| Crystal | Symmetry | System | Method | Remark | Result |
|---|---|---|---|---|---|
| amorphous Al2O3 with 7.2 OH per nm² | - | surface Al atom (bonded to 4 O, and to N of the adsorbate; 1.8 Å below the adsorbate-free surface's top heavy atom) beside intact adsorbed Zr(NMe2)4, coverage 0.45 per nm² | r2SCAN ΔSCF on r2SCAN+rVV10 geometries | its lab check passed, but had no case like this; one small patch, and a learned potential made the glass; the surface is metastable, as it has a lower form; at best metastable, as a reacted form is lower | core-level Al 2p3/2 binding-energy shift (relative to the substrate's own line) 0.20 eV; initial-state part of the Al 2p3/2 shift (relative to the substrate's own line) 0.29 eV; final-state (screening) part of the Al 2p3/2 shift (relative to the substrate's own line) -0.09 eV |
| diamond-cubic Ge | Fd-3m | Ga on Ge's site next to N on Ge's site, at the measured lattice, charge -1, spin 1/2, about C3v symmetry, nucleus: Ge with 4 Ge at 2.45 to 2.46 Å, 8.27 Å from the atom with the most spin, mean of 6 alike | PBEsol on HSE06 geometries | the cell is far too small for this state; sensitive to the k-mesh | net spin on the atom (in its Voronoi cell) 0.009 electrons |
| aqueous conversion of [Zr(C2H3O2)(OH)(H2O)5]²⁺ (dodecahedral, singlet, ligand bound by 2 carboxyl O) to [Zr(C2H3O2)(OH)(H2O)4]²⁺ (pentagonal bipyramidal, singlet, ligand bound by 2 carboxyl O) | - | balanced by liquid water; ligand, in any protonation state: acetate | LC-ωPBE-D3(BJ)/SMD//B3LYP-D4 with no outer waters | not checked against measurements | standard Gibbs energy change at 25 °C -6.2 kJ/mol |
| amorphous Ga2O3 | - | O atom (bonded to 3 Ga; 2.68 Å from the defect) at an O vacancy (charge +2; the missing O was bonded to 3 Ga; nearest metals Ga at 1.9 Å, Ga at 2.1 Å, Ga at 2.4 Å, Ga at 3.5 Å and Ga at 3.5 Å) | HSE06 on r2SCAN geometries | such values missed their lab check; a learned potential made the glass | quadrupole coupling C_Q of ¹⁷O 6.15 MHz |
| CN(ads) on NiSi(111) with Ni/Si termination | - | - | r2SCAN+rVV10//rev-vdW-DF2 | the same calculation in rev-vdW-DF2 missed its lab check | formation energy (against CH4(g), NH3(g) and H2(g)) 2.24 eV |
| MoI₄ adsorbed on Mo(110) already carrying 7.1 CH₃ adsorbates per square nanometre | - | 1.12 nm² cell | optB88-vdW//rev-vdW-DF2 | the same calculation in rev-vdW-DF2 missed its lab check on clean surfaces; the layer rearranges into a higher form than its reference, and a lower one may exist; an adsorbed state may be short-lived | adsorption energy (negative if bound) -0.94 eV |
| the aqueous equilibrium [WO2(H3SiO4)2(H2O)2] ⇌ [WO2(H3SiO4)2(OH)(H2O)]⁻ + H⁺ | - | ligand, in any protonation state: silicate | PBE0-D3(BJ)/SMD//B3LYP-D4 with 12 explicit outer waters | the same calculation in ωB97M-V/SMD missed its lab check; the method's mean absolute error on like measurements is 2.2 log units | pKa at 25 °C 3.4 |
| chlorinated monoclinic HfO2(-111), with 2.3 terminal Cl and 6.9 bridging Cl per nm² | - | recoil ejection of O from the surface, kick along the outward normal to the O atom, which has 4 O-Hf bonds to the surface and lies 3.14 Å below the highest atom, 1.31 nm² cell at 0 K, one trajectory after a recoil of 13.65 eV | r2SCAN molecular dynamics | - | kinetic energy of the O along the normal (at 96.44 fs) 2.10 eV |
| pristine GaN (10-10) facet | - | F atom (bonded to Xe) of intact adsorbed XeF2, coverage 1.01 per nm² | r2SCAN ΔSCF on r2SCAN+rVV10 geometries | its lab check passed, but had no case like this; at best metastable, as a reacted form is lower; less sure, as electrons probably drifted into a level that the hole pulls down | core-level F 1s binding energy (from the vacuum level of the adsorbate-free surface, calibrated to one measured line) 688.33 eV |
| pristine (-111) facet of m-ZrO₂ | - | F atom (in F4W; bonded to W, and to Zr of the surface; F-W 2.18 Å, F-surface Zr 2.10 Å) of the adsorbed product of the step WF5* → WF4* + F* (earlier: WF6 dissociates at its bond to F), coverage 0.75 per nm² | r2SCAN ΔSCF on r2SCAN+rVV10 geometries | not checked against measurements; the product may have lower forms | core-level F 1s binding-energy shift (relative to F bonded to W in gaseous WF6) -3.62 eV; initial-state part of the F 1s shift (relative to F bonded to W in gaseous WF6) -2.39 eV; final-state (screening) part of the F 1s shift (relative to F bonded to W in gaseous WF6) -1.23 eV |
| isolated V atom on Cl–Si(111) with one Cl bonded to every outermost Si atom | - | - | r2SCAN+rVV10 | this method missed its lab check on barriers; a lower site may have been missed; the adatom is metastable, as it's lower once it enters or rearranges the surface; it may sink or react before it hops; may depend on the cell and k-mesh | hopping diffusion barrier in the easiest direction 0.410 eV |
| complex formation equilibrium H₃PO₄ + [TiO(H₃PO₄)(H₂O)₄]²⁺ ⇌ [Ti(H₂PO₄)(H₃PO₄)(OH)(H₂O)₃]²⁺ + H₂O in aqueous medium | - | ligand, in any protonation state: phosphate | r2SCAN-D4/SMD//B3LYP-D4 with 12 explicit outer waters | not checked against measurements, and ωB97M-V/SMD's mean absolute error on binding constants is 2.5 log units | log10 of the equilibrium constant at 25 °C 1.5 |
| amorphous oxide of In and Ga in the atomic ratio 1:2 | - | metal atom (of those within 4 Å) whose 1s level changes most at an O vacancy (charge +2) | HSE06 on r2SCAN geometries | such values missed their lab check; a learned potential made the glass; some sites include a lasting rearrangement of the glass | size of the quadrupole coupling C_Q of ⁷¹Ga (mean over 21 sites where that is Ga) 29.5 MHz; size of the quadrupole coupling C_Q of ⁷¹Ga (lowest of 21 sites where that is Ga) 11.5 MHz; size of the quadrupole coupling C_Q of ⁷¹Ga (highest of 21 sites where that is Ga) 66.8 MHz; scatter (1σ) of the size of the quadrupole coupling C_Q of ⁷¹Ga (over 21 sites where that is Ga) 16.4 MHz; size of the quadrupole coupling C_Q of ⁷¹Ga (mean over the 3 sites where it's bonded to 3 O) 64.9 MHz; size of the quadrupole coupling C_Q of ⁷¹Ga (mean over the 16 sites where it's bonded to 4 O) 24.4 MHz |
| TaN | P-62m | Cu on N's site, rich limits set by the pure elements or spontaneous vacancies, ignoring other compounds | optB86b-vdW on r2SCAN geometries | not checked against measurements; may not be converged with the cell's size | solution energy (Ta-rich, Cu from bulk Cu) 4.60 eV; solution energy (N-rich, Cu from bulk Cu) 7.28 eV |
| O vacancy with 2 F atoms added near the interface between Al₂O₃ and GaN(0001) | - | 1.1 Å into the amorphous Al2O3 from interface 2, the N face, (000-1), of GaN against Al2O3 | HISS | one site in one model; shallow levels aren't counted | stable charge across the gap of GaN 0.00 e |
| alpha-quartz SiO2 | P3221 | Sn on Si's site next to interstitial Cu, charge +2, spin 1/2, about C1 symmetry, nucleus: O with 1 Si at 1.67 Å, 1 Cu at 1.87 Å and 1 Sn at 2.00 Å, 1.87 Å from the atom with the most spin | HSE06 hybrid DFT | - | isotropic ¹⁷O hyperfine coupling a -32.9 MHz; axial ¹⁷O hyperfine coupling b (A∥ = a + 2b) -11.5 MHz; quadrupole coupling eQVzz/h of ¹⁷O 5.52 MHz; field-gradient asymmetry η 0.41; net spin on the atom (in its Voronoi cell) 0.061 electrons; net s spin on the atom (in its PAW sphere) 0.004 electrons |